{"formula": "ordered Si₀.₇₅Ge₀.₂₅O₂", "sg": "C2, #5", "case": "neutral lithium at an interstitial site (Liᵢ), supercell size: 24 atoms, reference: pure elements", "xc": "SCAN", "remark": "doubtful: it includes the strain energy of another functional's geometry", "defect formation energy [eV]": -0.10}
{"formula": "Bi5 Sb1 Se1 Te8", "case": "neutral antisite selenium on the tellurium sublattice (Se_Te) (site 2 of 8) in a sheet, supercell size: 30 atoms, reference: pure elements", "xc": "PET-MAD-S 1.6 (machine-learned potential)", "defect formation energy [eV]": -0.11}
{"formula": "Mo3 S5 Ta1 Te3", "sg": "Pm, #6", "case": "neutral antisite tantalum on the tellurium sublattice (Ta_Te) (site 1 of 3), supercell size: 24 atoms, reference: pure elements", "xc": "PBE+D3(BJ)", "defect formation energy [eV]": 2.30}
{"formula": "BiVP2Br2", "sg": "Pm", "case": "neutral Bi-on-V antisite, 24-atom cell, from the pure elements", "xc": "PBE+D3(BJ)", "defect formation energy [eV]": 0.80}
{"formula": "Al1 Ru2 Ti1", "sg": "P4/mmm, #123", "case": "neutral antisite ruthenium on the aluminum sublattice (Ru_Al), supercell size: 32 atoms, reference: pure elements", "xc": "PBEsol", "defect formation energy [eV]": 2.48}
{"formula": "ordered In₀.₅Ga₀.₅N", "sg": "P3m1, #156", "case": "neutral nitrogen monovacancy (V_N) (next to 1 Ga and 3 In), supercell size: 36 atoms, reference: pure elements", "xc": "PET-OMat-S (machine-learned potential)", "defect formation energy [eV]": 0.97}
{"formula": "Al5 As2 Ga1 Sb4", "sg": "C2, #5", "case": "neutral aluminum monovacancy (V_Al) (site 5 of 5), supercell size: 36 atoms, reference: pure elements", "xc": "PBE", "remark": "doubtful: it includes the strain energy of another functional's geometry", "defect formation energy [eV]": 2.27}
{"formula": "Au4 Bi1 Pb1", "sg": "F4̄3m, #216", "case": "neutral lead interstitial (Pbᵢ), supercell size: 24 atoms, reference: pure elements", "xc": "PBE", "defect formation energy [eV]": 2.28}
{"formula": "InN", "sg": "F-43m", "case": "neutral In vacancy, 32-atom cell, N-rich", "xc": "PBEsol", "defect formation energy [eV]": 6.48}
{"formula": "C3 Si2", "sg": "I4̄m2, #119", "case": "neutral carbon monovacancy (V_C) (site 4 of 4), 50-atom cell, C-rich growth conditions", "xc": "LDA", "defect formation energy [eV]": 3.38}
{"formula": "Al1 As3 Ga3 P1", "sg": "Pm, #6", "case": "neutral antisite gallium on the phosphorus sublattice (Ga_P), supercell size: 32 atoms, reference: pure elements", "xc": "SCAN", "remark": "doubtful: it includes the strain energy of another functional's geometry", "defect formation energy [eV]": 2.78}
{"formula": "Hg3 Se2 Te2 Zn1", "sg": "P1, #1", "case": "neutral antisite tellurium on the zinc sublattice (Te_Zn), supercell size: 32 atoms, reference: pure elements", "xc": "AM05", "remark": "doubtful: it includes the strain energy of another functional's geometry", "defect formation energy [eV]": 1.99}
{"formula": "V2AlC MAX phase", "sg": "P63/mmc", "case": "neutral Al-on-V antisite, 32-atom cell, from the pure elements", "xc": "PET-MAD-S 1.6 (machine-learned potential)", "defect formation energy [eV]": 1.59}
{"formula": "WMoS4", "sg": "Pmma", "case": "neutral S vacancy (next to 1 Mo and 2 W), 24-atom cell, from the pure elements", "xc": "PET-OMat-S+D3(BJ) (machine-learned potential)", "defect formation energy [eV]": 3.52}
{"formula": "Hf1 I2 N2 Zr1", "sg": "R3m, #160", "case": "neutral copper at an interstitial site (Cuᵢ), supercell size: 24 atoms, reference: pure elements", "xc": "SevenNet-l3i5 (machine-learned potential)", "remark": "doubtful: it includes the strain energy of another functional's geometry", "defect formation energy [eV]": 1.66}
{"formula": "Mo1 Nb1 W1", "sg": "P3m1, #156", "case": "neutral antisite molybdenum on the niobium sublattice (Mo_Nb), supercell size: 27 atoms, reference: pure elements", "xc": "r²SCAN+D3(BJ)-ATM", "remark": "doubtful: it includes the strain energy of another functional's geometry", "defect formation energy [eV]": 0.12}
{"formula": "Al4 Au1 Cu1", "sg": "Cccm, #66", "case": "neutral gold monovacancy (V_Au), supercell size: 36 atoms, reference: pure elements", "xc": "WC", "remark": "doubtful: it includes the strain energy of another functional's geometry", "defect formation energy [eV]": 1.43}
{"formula": "ordered Cd₀.₅Hg₀.₅Se", "sg": "P4̄m2, #115", "case": "neutral antisite mercury on the cadmium sublattice (Hg_Cd), supercell size: 32 atoms, reference: pure elements", "xc": "PET-MAD-S 1.6 (machine-learned potential)", "defect formation energy [eV]": 1.01}
{"formula": "La1 Si1 Y1", "sg": "I4/mmm, #139", "case": "neutral yttrium monovacancy (V_Y), supercell size: 30 atoms, reference: pure elements", "xc": "PBE", "remark": "doubtful: it includes the strain energy of another functional's geometry", "defect formation energy [eV]": -0.02}
{"formula": "antifluorite Mg₂Ge", "sg": "Fm3̄m, #225", "case": "neutral magnesium monovacancy (V_Mg), 24-atom cell, Mg-rich growth conditions", "xc": "SevenNet-0 (machine-learned potential)", "defect formation energy [eV]": 1.26}
{"formula": "cubic Laves phase MgCu₂", "case": "neutral copper monovacancy (V_Cu), 24-atom cell, Cu-rich growth conditions", "xc": "PET-MAD-S 1.6 (machine-learned potential)", "defect formation energy [eV]": 1.23}
{"formula": "Cd2 Mg1 O3", "sg": "P3̄m1, #164", "case": "neutral oxygen monovacancy (V_O) (next to 3 Cd and 3 Mg), supercell size: 24 atoms, reference: pure elements", "xc": "revPBE+D3(BJ)", "remark": "doubtful: it includes the strain energy of another functional's geometry", "defect formation energy [eV]": 4.19}
{"formula": "Cd4 Mg1 Se3 Te2", "sg": "Cm, #8", "case": "neutral tellurium monovacancy (V_Te) (next to 4 Cd), supercell size: 30 atoms, reference: pure elements", "xc": "r2SCAN", "defect formation energy [eV]": 2.67}
{"formula": "Al1 B2 Re2", "sg": "Cmmm, #65", "case": "neutral carbon at an interstitial site (Cᵢ), supercell size: 25 atoms, reference: pure elements", "xc": "PBEsol", "defect formation energy [eV]": 3.15}